DFT results

Experiment gives PbI2 (P-3m1) a cohesive energy of 139.7 kcal/mol. Experiment gives PbI2 (hexagonal, layered, P-3m1) a density of 6.2 g/cm³. Within r2SCAN+rVV10, 6H-PbI2 is found to have a calculated density of 6.02 g cm⁻³, a formation energy with respect to competing phases of -732 meV/atom and a cohesive energy E_c of 2.74 eV/atom.
Within r2SCAN+rVV10, Cs2ZrSe3 (Cmcm, orthorhombic) is found to have a calculated density of 4.47 g cm⁻³, a formation energy with respect to competing phases of -86 meV/atom and a cohesive energy E_c of 4.25 eV/atom.